Calculated properties

TiN (space group Fm-3m), ordered alloy with F on 1 of 8 N sites, neutral Ti8N7F cell of symmetry Fm-3m, in tension along [100], other stresses relaxed / DFT (r2SCAN) / minimum Ti–F distance at maximum stress among atoms that are neighbors in the unstrained crystal 2.22 angstrom / maximum Ti–F bond length at peak stress (bonds as defined in the unstrained crystal) 2.72 angstrom / minimum Ti–N distance at maximum stress among atoms that are neighbors in the unstrained crystal 1.96 angstrom / maximum Ti–N bond length at peak stress (bonds as defined in the unstrained crystal) 2.41 angstrom